DFT results

(C6H10N2)Br2 (P-1)
functional: r2SCAN+rVV10 shifted to the HSE06 gap
onset of direct absorption at 1 per μm: 4.90 eV
computed onset above band gap: 0.17 eV
onset of direct absorption at 10 per μm: 4.95 eV
direct absorption at 589 nm: 0.00 per μm
efficiency of an ideal solar cell 0.5 μm thick by direct absorption: 0.0 %

Cl6Cs2Pa (#164)
functional: r2SCAN+rVV10 shifted to the HSE06 gap
onset of direct absorption at 1 per μm: 4.63 eV
computed onset above band gap: 1.24 eV
onset of direct absorption at 10 per μm: 6.68 eV
direct absorption at 589 nm: 0.00 per μm
efficiency of an ideal solar cell 0.5 μm thick by direct absorption: 0.1 %

LaAl2CmO6 (Imm2)
functional: r2SCAN shifted to the HSE06 gap
onset of direct absorption at 1 per μm: 5.21 eV
computed onset above band gap: 0.36 eV
onset of direct absorption at 10 per μm: 5.85 eV
direct absorption at 589 nm: 0.00 per μm
efficiency of an ideal solar cell 0.5 μm thick by direct absorption: 0.0 %

C14H6BiClN2O4 (#2)
functional: r2SCAN+rVV10 shifted to the HSE06 gap
onset of direct absorption at 1 per μm: 3.32 eV
computed onset above band gap: 0.09 eV
onset of direct absorption at 10 per μm: 3.61 eV
direct absorption at 589 nm: 0.00 per μm
efficiency of an ideal solar cell 0.5 μm thick by direct absorption: 2.0 %

C26H24Cl2CoN4O8 (#2)
functional: r2SCAN+rVV10 shifted to the HSE06 gap
onset of direct absorption at 1 per μm: 3.47 eV
computed onset above band gap: 0.02 eV
onset of direct absorption at 10 per μm: 5.76 eV
direct absorption at 589 nm: 0.00 per μm
efficiency of an ideal solar cell 0.5 μm thick by direct absorption: 1.3 %

Cl5LiNp (#15)
functional: r2SCAN+rVV10 shifted to the HSE06 gap
onset of direct absorption at 1 per μm: 3.51 eV
computed onset above band gap: 0.33 eV
onset of direct absorption at 10 per μm: 4.67 eV
direct absorption at 589 nm: 0.00 per μm
efficiency of an ideal solar cell 0.5 μm thick by direct absorption: 1.3 %

C11H20PPd (#2)
functional: r2SCAN+rVV10 shifted to the HSE06 gap
onset of direct absorption at 1 per μm: 3.41 eV
computed onset above band gap: 0.15 eV
onset of direct absorption at 10 per μm: 3.73 eV
direct absorption at 589 nm: 0.00 per μm
efficiency of an ideal solar cell 0.5 μm thick by direct absorption: 1.0 %

FrH5N2 (#62)
functional: r2SCAN shifted to the HSE06 gap
onset of direct absorption at 1 per μm: 3.56 eV
computed onset above band gap: 0.10 eV
onset of direct absorption at 10 per μm: 5.50 eV
direct absorption at 589 nm: 0.00 per μm
efficiency of an ideal solar cell 0.5 μm thick by direct absorption: 1.0 %

K2CdZr(C2O4)4·8H2O (#82)
functional: r2SCAN+rVV10 shifted to the HSE06 gap
onset of direct absorption at 1 per μm: 5.28 eV
computed onset above band gap: 0.54 eV
onset of direct absorption at 10 per μm: 6.16 eV
direct absorption at 589 nm: 0.00 per μm
efficiency of an ideal solar cell 0.5 μm thick by direct absorption: 0.0 %

LiFeAlF6 (P42nm)
functional: r2SCAN+U shifted to the HSE06 gap
onset of direct absorption at 1 per μm: 7.92 eV
computed onset above band gap: 3.52 eV
onset of direct absorption at 10 per μm: 8.60 eV
direct absorption at 589 nm: 0.00 per μm
efficiency of an ideal solar cell 0.5 μm thick by direct absorption: 0.0 %

BBaBiO4 (#12)
functional: r2SCAN shifted to the HSE06 gap
onset of direct absorption at 1 per μm: 4.70 eV
computed onset above band gap: 0.56 eV
onset of direct absorption at 10 per μm: 5.06 eV
direct absorption at 589 nm: 0.00 per μm
efficiency of an ideal solar cell 0.5 μm thick by direct absorption: 0.0 %

C12H16O2 (P21/c)
functional: r2SCAN+rVV10 shifted to the HSE06 gap
onset of direct absorption at 1 per μm: 5.20 eV
computed onset above band gap: 0.13 eV
onset of direct absorption at 10 per μm: 6.71 eV
direct absorption at 589 nm: 0.00 per μm
efficiency of an ideal solar cell 0.5 μm thick by direct absorption: 0.0 %

Cl4F2Tl2U (#12)
functional: r2SCAN+rVV10 shifted to the HSE06 gap
onset of direct absorption at 1 per μm: 5.11 eV
computed onset above band gap: 1.49 eV
onset of direct absorption at 10 per μm: 6.15 eV
direct absorption at 589 nm: 0.00 per μm
efficiency of an ideal solar cell 0.5 μm thick by direct absorption: 0.1 %

BiK2LaS4 (#10)
functional: r2SCAN+rVV10 shifted to the HSE06 gap
onset of direct absorption at 1 per μm: 3.05 eV
computed onset above band gap: 0.28 eV
onset of direct absorption at 10 per μm: 3.63 eV
direct absorption at 589 nm: 0.00 per μm
efficiency of an ideal solar cell 0.5 μm thick by direct absorption: 3.9 %

AlAmO6Te (#163)
functional: r2SCAN shifted to the HSE06 gap
onset of direct absorption at 1 per μm: 3.36 eV
computed onset above band gap: 0.08 eV
onset of direct absorption at 10 per μm: 3.42 eV
direct absorption at 589 nm: 0.00 per μm
efficiency of an ideal solar cell 0.5 μm thick by direct absorption: 1.4 %

C4H12Si (#62)
functional: r2SCAN+rVV10 shifted to the HSE06 gap
onset of direct absorption at 1 per μm: 7.28 eV
computed onset above band gap: 0.07 eV
onset of direct absorption at 10 per μm: 8.17 eV
direct absorption at 589 nm: 0.00 per μm
efficiency of an ideal solar cell 0.5 μm thick by direct absorption: 0.0 %

IrO8S2Tl (#147)
functional: r2SCAN shifted to the HSE06 gap
onset of direct absorption at 1 per μm: 4.37 eV
computed onset above band gap: 0.05 eV
onset of direct absorption at 10 per μm: 4.76 eV
direct absorption at 589 nm: 0.00 per μm
efficiency of an ideal solar cell 0.5 μm thick by direct absorption: 0.0 %

Cs2MnS4Zr (#70)
functional: r2SCAN+rVV10 shifted to the HSE06 gap
onset of direct absorption at 1 per μm: 3.34 eV
computed onset above band gap: 0.53 eV
onset of direct absorption at 10 per μm: 4.37 eV
direct absorption at 589 nm: 0.00 per μm
efficiency of an ideal solar cell 0.5 μm thick by direct absorption: 0.9 %

Br4GeK2 (#43)
functional: r2SCAN+rVV10 shifted to the HSE06 gap
onset of direct absorption at 1 per μm: 4.18 eV
computed onset above band gap: 0.06 eV
onset of direct absorption at 10 per μm: 4.25 eV
direct absorption at 589 nm: 0.00 per μm
efficiency of an ideal solar cell 0.5 μm thick by direct absorption: 0.0 %

I2O2Pb2Zn (#12)
functional: r2SCAN+rVV10 shifted to the HSE06 gap
onset of direct absorption at 1 per μm: 3.26 eV
computed onset above band gap: 0.13 eV
onset of direct absorption at 10 per μm: 3.78 eV
direct absorption at 589 nm: 0.00 per μm
efficiency of an ideal solar cell 0.5 μm thick by direct absorption: 2.4 %

Na6O5Sn (#107)
functional: r2SCAN shifted to the HSE06 gap
onset of direct absorption at 1 per μm: 4.01 eV
computed onset above band gap: 0.57 eV
onset of direct absorption at 10 per μm: 4.45 eV
direct absorption at 589 nm: 0.00 per μm
efficiency of an ideal solar cell 0.5 μm thick by direct absorption: 0.0 %

K2NdS4Y (#10)
functional: r2SCAN+rVV10 shifted to the HSE06 gap
remark: 4f levels left out
onset of direct absorption at 1 per μm: 3.66 eV
computed onset above band gap: 0.50 eV
onset of direct absorption at 10 per μm: 3.84 eV
direct absorption at 589 nm: 0.00 per μm
efficiency of an ideal solar cell 0.5 μm thick by direct absorption: 0.9 %

HoLa2Na3Se6 (#12)
functional: r2SCAN+rVV10 shifted to the HSE06 gap
remark: 4f levels left out
onset of direct absorption at 1 per μm: 3.42 eV
computed onset above band gap: 0.63 eV
onset of direct absorption at 10 per μm: 3.50 eV
direct absorption at 589 nm: 0.00 per μm
efficiency of an ideal solar cell 0.5 μm thick by direct absorption: 1.6 %

NaSc(BH4)4 (Cmcm)
functional: r2SCAN shifted to the HSE06 gap
onset of direct absorption at 1 per μm: 6.55 eV
computed onset above band gap: 0.16 eV
onset of direct absorption at 10 per μm: 6.63 eV
direct absorption at 589 nm: 0.00 per μm
efficiency of an ideal solar cell 0.5 μm thick by direct absorption: 0.0 %

C7H8IN (#19)
functional: r2SCAN+rVV10 shifted to the HSE06 gap
onset of direct absorption at 1 per μm: 4.29 eV
computed onset above band gap: 0.13 eV
onset of direct absorption at 10 per μm: 4.40 eV
direct absorption at 589 nm: 0.00 per μm
efficiency of an ideal solar cell 0.5 μm thick by direct absorption: 0.0 %

B4O13Sr7 (#15)
functional: r2SCAN shifted to the HSE06 gap
onset of direct absorption at 1 per μm: 6.27 eV
computed onset above band gap: 0.49 eV
onset of direct absorption at 10 per μm: 7.20 eV
direct absorption at 589 nm: 0.00 per μm
efficiency of an ideal solar cell 0.5 μm thick by direct absorption: 0.0 %

Na2GaMoF8 (Cmmm)
functional: r2SCAN+U shifted to the HSE06 gap
onset of direct absorption at 1 per μm: 7.00 eV
computed onset above band gap: 3.35 eV
onset of direct absorption at 10 per μm: 7.73 eV
direct absorption at 589 nm: 0.00 per μm
efficiency of an ideal solar cell 0.5 μm thick by direct absorption: 0.0 %

LiV2O6H (C2/c)
functional: r2SCAN shifted to the HSE06 gap
onset of direct absorption at 1 per μm: 4.60 eV
computed onset above band gap: 0.11 eV
onset of direct absorption at 10 per μm: 4.71 eV
direct absorption at 589 nm: 0.00 per μm
efficiency of an ideal solar cell 0.5 μm thick by direct absorption: 0.0 %

(H3O)2MgZr2(SO4)6·2H2O (#1)
functional: r2SCAN+rVV10 shifted to the HSE06 gap
onset of direct absorption at 1 per μm: 5.32 eV
computed onset above band gap: 1.05 eV
onset of direct absorption at 10 per μm: 6.00 eV
direct absorption at 589 nm: 0.00 per μm
efficiency of an ideal solar cell 0.5 μm thick by direct absorption: 0.0 %

BaI4Yb (#10)
functional: r2SCAN+rVV10 shifted to the HSE06 gap
onset of direct absorption at 1 per μm: 2.85 eV
computed onset above band gap: 0.06 eV
onset of direct absorption at 10 per μm: 6.53 eV
direct absorption at 589 nm: 0.00 per μm
efficiency of an ideal solar cell 0.5 μm thick by direct absorption: 6.4 %

Br3Cl4CsMo3 (#163)
functional: r2SCAN+U+rVV10 shifted to the HSE06 gap
onset of direct absorption at 1 per μm: 3.87 eV
computed onset above band gap: 0.01 eV
onset of direct absorption at 10 per μm: 3.90 eV
direct absorption at 589 nm: 0.00 per μm
efficiency of an ideal solar cell 0.5 μm thick by direct absorption: 0.1 %

GeIKO6 (#149)
functional: r2SCAN shifted to the HSE06 gap
onset of direct absorption at 1 per μm: 5.17 eV
computed onset above band gap: 0.53 eV
onset of direct absorption at 10 per μm: 5.49 eV
direct absorption at 589 nm: 0.00 per μm
efficiency of an ideal solar cell 0.5 μm thick by direct absorption: 0.0 %